DFT results

PbB2Te4 [I422]; GGA-PBEsol; E_f: 0.15 eV atom⁻¹
SnPtS2Te2 [P2/m], -2.4% biaxial strain in the (001) plane; rev-vdW-DF2; lattice parameter along the a axis: 5.610 Å; unit cell dimension b: 3.837 Å; cell parameter along the c axis: 6.771 Å; density: 7.229 g cm⁻³; average nearest-neighbor distance ⟨dNN⟩: 2.556 Å; minimum first-shell distance around Pt: 2.420 Å
CdPb2Br6 (cadmium lead bromide) [R-3m]; rVV10; elastic stiffness constant C13: 13.33 GPa; elastic stiffness constant C33: 24.63 GPa; elastic stiffness constant C44: 7.81 GPa; VRH Poisson's ratio: 0.324
Hf2PtSi2 (hafnium platinum silicide) [Immm]; PET-OMat-S (machine-learned potential); lowest ω_opt(Γ) (< 0 if imaginary): 80.04 cm-1
C2H8FN4O4P [Cc]; HSE06+D3; minimum first-shell distance around P: 1.480 Å; largest P–ligand distance in the first coordination shell: 1.572 Å
TiNbMo3Al3 intermetallic [Pmm2]; r²SCAN; V/N: 15.7 Å^3/atom
Cd3SbCl3 [Pm]; r²SCAN; E_f: -0.84 eV atom⁻¹
PbCd3S2Se2 [R3m]; DD-PBE0; calculated energy gap: 1.82 eV
MnCu2Zn intermetallic [P4/mmm], under biaxial strain of -0.5% in the (001) plane; GGA-PBEsol; lattice parameter along the a axis: 2.637 Å; cell parameter along the c axis: 6.964 Å; density: 8.484 g cm⁻³; average nearest-neighbor distance ⟨dNN⟩: 2.551 Å; minimum first-shell distance around Mn: 2.552 Å; largest Mn–ligand distance in the first coordination shell: 2.637 Å
TaCl3Br [C2/m]; r²SCAN+D3(BJ); E_f: -1.53 eV atom⁻¹
TiSnPtSe6 (titanium tin platinum selenide) [P3m1], +1% axial strain in the [1-100] direction; HSE06+D3(BJ) (remark: doubtful); calculated lowest direct bandgap: 0.565 eV
Tl2TeCl4I2 [I4/m]; vdW-DF3-opt1; E_f: -0.88 eV atom⁻¹
NbCo4Ge3 (niobium cobalt germanide) [I4/mmm]; PET-OMat-S (machine-learned potential); V/N: 12.8 Å^3/atom
Ag2FeSnS4 (silver iron tin sulfide) [Fmm2], under biaxial strain of -2% in the (001) plane; HSEsol; calculated energy gap: 1.38 eV
Fe3Mn2Pt4Au3 intermetallic [P2/m]; GGA-PBEsol; E_f: -0.03 eV atom⁻¹
Ta15Ru intermetallic [Pm-3m], P = 5 GPa; r²SCAN; lattice parameter along the a axis: 6.525 Å; density: 16.83 g cm⁻³; average nearest-neighbor distance ⟨dNN⟩: 2.803 Å; minimum first-shell distance around Ru: 2.781 Å; largest Ru–ligand distance in the first coordination shell: 2.781 Å; volumetric change: -2.243 %
TiSeTe [P3m1]; optB88-vdW; E_f: -1.02 eV atom⁻¹
LaRhSi2 (lanthanum rhodium silicide) [Cmcm]; MACE-MPA-0 (machine-learned potential); V/N: 19.5 Å^3/atom
Ru2Co2Ni intermetallic [I4mm]; rVV10; electronic density of states near the Fermi level (within about 0.2 eV): 1.438 states/eV per atom; spin polarisation near the Fermi level: 0.01 %; largest local spin magnetic moment μ_spin: 0.513 μ_B
MoS2 [P-6m2]; DFT-LDA; energy at which optical absorption first reaches 10 per micrometre: 1.853 eV; optical reflectance for 589 nm light: 39.63 %; index of refraction n for 589 nm light: 4.332; Im(ñ) at 589 nm: 0.519; index of refraction n for 193 nm light: 1.589; Im(ñ) at 193 nm: 2.393 [lab value: MoS2 (molybdenite, P63/mmc): refractive index 4.7 (at 589.3 nm)]
RaMgPH [P3m1]; DD-RSH-CAM; calculated energy gap: 2.78 eV
BaIn2 [P6/mmm]; GGA-PBEsol; highest Γ-point phonon frequency of the simulation cell: 146.8 cm-1
FeCoB2 [Amm2], +1% biaxial strain in the (100) plane; PET-OMat-S (machine-learned potential); V/N: 7.9 Å^3/atom
HfTiCu [P4/nmm], +1.5% biaxial strain in the (110) plane, other dimensions held; r²SCAN; electronic density of states near the Fermi level (within about 0.2 eV): 0.496 states/eV per atom; average in-plane normal stress (+ tensile, − compressive): 4.082 GPa
FrCsPtH2 (francium cesium platinum hydride) [P4/mmm]; LAK (remark: doubtful: it includes the strain energy of another functional's geometry); E_f: -0.48 eV atom⁻¹
K2VI5Br [I4mm]; r²SCAN; largest local spin magnetic moment μ_spin: 1.365 μ_B
copper indium selenide (CuInSe2) [R-3m], under biaxial strain of +3% in the (0001) plane; GGA-PBEsol; electronic density of states near the Fermi level (within about 0.2 eV): 0.517 states/eV per atom; average Fermi velocity: 4.596 10⁵ m/s; elastic strain energy: 12.97 meV atom⁻¹; average in-plane normal stress (+ tensile, − compressive): 3.357 GPa
Nb2AlC MAX phase [P63/mmc], +1.2% uniaxial strain along [11-20]; GGA-PBEsol; electronic density of states near the Fermi level (within about 0.2 eV): 0.396 states/eV per atom; elastic strain energy: 1.622 meV atom⁻¹; uniaxial stress (tension positive): 3.098 GPa
sodium tetrathioarsenate (Na3AsS4) [I-42m], cell parameters taken from Ag3AsS4; GW (G0W0@PBEsol); calculated energy gap: 4.42 eV
UPtPb [P-62m]; r²SCAN; electronic density of states near the Fermi level (within about 0.2 eV): 0.750 states/eV per atom; spin polarisation near the Fermi level: 60.42 %; largest local spin magnetic moment μ_spin: 2.623 μ_B
Zr2Ta2FeCo intermetallic [P42_12]; r²SCAN; E_f: -0.01 eV atom⁻¹
indium monobismuthide (InBi) [P4/mmm], P = 4 GPa; HSE; calculated energy gap: 0.00 eV